First-principles data

RPBE on r²SCAN geometries gives Sb migration by the vacancy mechanism in Ni2Al3 [P-3m1] (starting from Sb on Ni's site and a vacancy of Ni, whose lowest pair has Sb moved to Al's site) (remark: the same calculation in r2SCAN missed its lab check; may not be converged with the cell's size; an upper bound) an activation energy of diffusion at a fixed vacancy concentration of 1.03 eV.

optB86b-vdW on r²SCAN geometries gives vacancy-mediated zirconium diffusion in hexagonal NbSi2 [P6_222] (replacing niobium, with a niobium-site vacancy as its partner) (remark: the same calculation in r2SCAN missed its lab check; an upper bound) an activation energy of diffusion at a fixed vacancy concentration of 4.59 eV.

RPBE on r²SCAN geometries gives vacancy-mediated nickel diffusion in cubic RhAl [Pm-3m] (replacing aluminum, with an aluminum-site vacancy as its partner) (remark: the same calculation in r2SCAN missed its lab check) an activation energy of diffusion at a fixed vacancy concentration of 2.73 eV.

DFT-r2SCAN gives vacancy-mediated gallium diffusion in hexagonal MoC [P-6m2] (replacing carbon, with a carbon-site vacancy as its partner) (remark: this method missed its lab check) an activation energy of diffusion at a fixed vacancy concentration of 2.09 eV.

PBEsol on r²SCAN geometries predicts that vacancy-mediated osmium diffusion in cubic TaC [Fm-3m] (replacing carbon, with a carbon-site vacancy as its partner) (remark: the same calculation in r2SCAN missed its lab check) has an activation energy of diffusion at a fixed vacancy concentration of 2.51 eV.

RPBE on r²SCAN geometries gives V migration by the vacancy mechanism in Ta2N [P-31m] (on Ta's site, paired with a vacancy of Ta) (remark: the same calculation in r2SCAN missed its lab check) an activation energy of diffusion at a fixed vacancy concentration of 3.23 eV.

DFT-r2SCAN predicts that vacancy-mediated tantalum diffusion in cubic NbC [Fm-3m] (replacing niobium, with a niobium-site vacancy as its partner) (remark: this method missed its lab check) has an activation energy of diffusion at a fixed vacancy concentration of 5.12 eV.

RPBE on r²SCAN geometries predicts that vacancy-mediated antimony diffusion in cubic RuSi [Pm-3m] (replacing silicon, with a silicon-site vacancy as its partner) (remark: the same calculation in r2SCAN missed its lab check) has an activation energy of diffusion at a fixed vacancy concentration of 2.03 eV.

optB86b-vdW on r²SCAN geometries predicts that vacancy-mediated iron diffusion in tetragonal MoSi2 [I4/mmm] (replacing molybdenum, with a molybdenum-site vacancy as its partner) (remark: the same calculation in r2SCAN missed its lab check; may not be converged with the cell's size; an upper bound) has an activation energy of diffusion at a fixed vacancy concentration of 5.67 eV.

PBEsol on r²SCAN geometries predicts that vacancy-mediated sodium diffusion in hexagonal NbN [P-6m2] (replacing niobium, with a niobium-site vacancy as its partner) (remark: the same calculation in r2SCAN missed its lab check; a structure wasn't relaxed in its final electronic state) has an activation energy of diffusion at a fixed vacancy concentration of 2.00 eV.

PBEsol on r²SCAN geometries gives vacancy-mediated indium diffusion in cubic ZrN [Fm-3m] (replacing nitrogen, with a nitrogen-site vacancy as its partner) (remark: the same calculation in r2SCAN missed its lab check) an activation energy of diffusion at a fixed vacancy concentration of 2.99 eV.

DFT-r2SCAN gives vacancy-mediated chromium diffusion in tetragonal Nb4N3 [I4/mmm] (replacing niobium, with a niobium-site vacancy as its partner) (remark: this method missed its lab check) an activation energy of diffusion at a fixed vacancy concentration of 3.31 eV.

optB86b-vdW on r²SCAN geometries predicts that vacancy-mediated antimony diffusion in orthorhombic NiSi [Pnma] (Si-site species + V_Si pair, cell setting with b < a < c) (remark: the same calculation in r2SCAN missed its lab check; an upper bound) has an activation energy of diffusion at a fixed vacancy concentration of 0.99 eV.

DFT-r2SCAN gives W migration by the vacancy mechanism in Ni2Si [Pnma] (on Ni's site, paired with a vacancy of Ni, axes b < a < c) (remark: this method missed its lab check) an activation energy of diffusion at a fixed vacancy concentration of 1.66 eV.

RPBE on r²SCAN geometries predicts that vacancy-mediated lithium diffusion in cubic ScAl [Pm-3m] (replacing aluminum, with an aluminum-site vacancy as its partner) (remark: the same calculation in r2SCAN missed its lab check; the whole cell distorts, so it may depend on the cell's size; an upper bound) has an activation energy of diffusion at a fixed vacancy concentration of 2.61 eV.

RPBE on r²SCAN geometries predicts that vacancy-mediated palladium diffusion in cubic HfN [Fm-3m] (replacing nitrogen, with a nitrogen-site vacancy as its partner) (remark: the same calculation in r2SCAN missed its lab check) has an activation energy of diffusion at a fixed vacancy concentration of 2.99 eV.

RPBE on r²SCAN geometries gives vacancy-mediated palladium diffusion in trigonal W2C [P-31m] (replacing tungsten, with a tungsten-site vacancy as its partner) (remark: the same calculation in r2SCAN missed its lab check) an activation energy of diffusion at a fixed vacancy concentration of 2.74 eV.

RPBE on r²SCAN geometries predicts that Sn migration by the vacancy mechanism in V2AlC [P63/mmc] (on Al's site, paired with a vacancy of Al) (remark: the same calculation in r2SCAN missed its lab check) has an activation energy of diffusion at a fixed vacancy concentration of 0.43 eV.

RPBE on r²SCAN geometries predicts that vacancy-mediated hafnium diffusion in hexagonal Ti2AlN [P6_3/mmc] (replacing aluminum, with an aluminum-site vacancy as its partner) (remark: the same calculation in r2SCAN missed its lab check; an upper bound) has an activation energy of diffusion at a fixed vacancy concentration of 0.74 eV.